{"formula": "CoMnB2", "sg": "Amm2", "xc": "SevenNet-l3i5 (machine-learned potential)", "remark": "without LO-TO splitting", "ω_max(Γ) [1/cm]": 673}
{"formula": "ordered Ta0.25Nb0.75S2", "sg": "P-6m2", "xc": "PBE+D3(BJ)", "V/N [Å3/atom]": 18.8}
{"formula": "BaCoOSe", "sg": "Cmcm", "case": "-1.2% isotropic strain within the (001) plane", "xc": "PBEsol", "magnetization M [μB/atom]": 0.71}
{"formula": "HfWO4", "sg": "Cmmm", "xc": "r²SCAN", "V/N [Å3/atom]": 11.9}
{"formula": "ordered Sn0.125Si0.875", "sg": "P3m1", "case": "+1% isotropic strain within the (0001) plane", "xc": "PBEsol", "V/N [Å3/atom]": 22.0}
{"formula": "CoFe", "sg": "R-3m", "xc": "PBEsol", "remark": "doubtful", "density of states within about 0.2 eV of the Fermi energy [states/eV per atom]": 1.266, "spin polarization P close to the Fermi level [%]": -33.68}
{"formula": "anatase-type ZrO2", "case": "+1.5% isotropic strain within the (001) plane", "xc": "PBEsol", "cell length a [Å]": 4.061, "c-axis lattice parameter [Å]": 10.46, "ρ [g/cm^3]": 4.744, "average nearest-neighbour interatomic distance [Å]": 2.087, "shortest bond length from O to its first coordination sphere [Å]": 2.087, "maximum first-shell O–neighbour separation r_max [Å]": 2.132, "experiment": "unstrained ZrO2 (phase not stated): density = 5.75 g/cm³ (ceramic, listed as bulk density)"}
{"formula": "CsAuBr2Cl", "sg": "Cm", "case": "+1.12% shear, axes [100] and [010]", "xc": "PBEsol", "average nearest-neighbour interatomic distance [Å]": 2.689, "shortest bond length from Cs to its first coordination sphere [Å]": 3.759, "maximum first-shell Cs–neighbour separation r_max [Å]": 3.890}
{"formula": "Zr3Nb2C5", "sg": "I4/mmm", "case": "fixed Ta3Nb2C5 cell", "xc": "revPBE", "calculated band gap Eg [eV]": 0.00}
{"formula": "MgZnIn4O8", "sg": "F-43m", "xc": "HSE06@PBE", "calculated band gap Eg [eV]": 2.93}
{"formula": "Cs2NaAlCl6", "sg": "Fm-3m", "case": "-3% biaxial strain in the (001) plane", "xc": "SevenNet-l3i5 (machine-learned potential)", "strain energy per atom [meV per atom]": 6.334, "mean biaxial stress (tension positive) [GPa]": -1.264}
{"formula": "SnReS2Te2", "sg": "Pmn21", "xc": "rev-vdW-DF2", "ΔEf [eV per atom]": -0.15}
{"formula": "Ge2Ga2Te5", "sg": "P-3m1", "xc": "rev-vdW-DF2", "ρ [g/cm^3]": 6.267, "average nearest-neighbour interatomic distance [Å]": 2.841, "cell length a [Å]": 4.122, "c-axis lattice parameter [Å]": 16.62, "⟨dNN⟩ (Ga site, 6-fold coordination) [Å]": 2.920}
{"formula": "SiO2", "sg": "Ama2", "case": "-2% biaxial strain in the (100) plane", "xc": "GLLB-SC", "remark": "doubtful", "reciprocal of the direction-averaged inverse hole effective mass [m_e]": 4.923}
{"formula": "MnFeNi2", "sg": "Pmmm", "case": "(100) in-plane biaxial strain of +2%, no out-of-plane cell relaxation", "xc": "PBEsol", "magnetization M [μB/atom]": 1.90}
{"formula": "TaSn4S9Se", "sg": "P3m1", "xc": "LDA", "ΔEf [eV per atom]": -0.60}
{"formula": "ordered Ge0.5Si0.5O2", "sg": "Cmmm", "case": "+1% isotropic strain within the (001) plane", "xc": "PBEsol", "maximum first-shell Si–neighbour separation r_max [Å]": 1.822, "strain perpendicular to the (001) plane [%]": -0.548}
{"formula": "CuGaO2", "sg": "Cmc21", "case": "(001) in-plane biaxial strain of +1.5%, no out-of-plane cell relaxation", "xc": "rev-vdW-DF2", "strain energy per atom [meV per atom]": 4.780, "mean biaxial stress (tension positive) [GPa]": 4.541}
{"formula": "SrPbSn2O6", "sg": "I-42m", "xc": "vdW-DF2", "remark": "doubtful: it includes the strain energy of another functional's geometry", "ΔEf [eV per atom]": -1.84}
{"formula": "HfSSe", "sg": "P3m1", "xc": "rev-vdW-DF2", "stiffness matrix element C33 [GPa]": 39.54, "stiffness matrix element C44 [GPa]": 11.74}
{"formula": "Pb2NCl", "sg": "R-3m", "xc": "PBE", "density of states within about 0.2 eV of the Fermi energy [states/eV per atom]": 0.117}
{"formula": "YScAlN3", "sg": "P3m1", "case": "+0.5% isotropic strain within the (0001) plane", "xc": "GW (G0W0@PBE)", "calculated minimum direct band gap [eV]": 2.323}
{"formula": "Sr2CuTl2O6", "sg": "Cmce", "case": "-2.4% uniaxial strain parallel to [010]", "xc": "PBEsol", "cell length a [Å]": 5.314, "b-axis lattice constant [Å]": 21.97, "c-axis lattice parameter [Å]": 5.356, "ρ [g/cm^3]": 7.898, "average nearest-neighbour interatomic distance [Å]": 2.100, "shortest bond length from Tl to its first coordination sphere [Å]": 2.032}
{"formula": "LaY2LuO6", "sg": "P3m1", "xc": "r²SCAN", "V/N [Å3/atom]": 14.0}